Computed values

| Crystal | Symmetry | Functional | Result |
|---|---|---|---|
| CrPd9Sc2 | P4/mmm | r²SCAN | magnitude of the Cr quadrupole coupling constant 2.25 MHz; highest zero-field quadrupole resonance frequency of the Cr nuclei 1.12 MHz |
| IrMn4Ta | F-43m | r²SCAN | magnitude of the Mn quadrupole coupling constant 10.1 MHz; highest zero-field quadrupole resonance frequency of the Mn nuclei 2.86 MHz |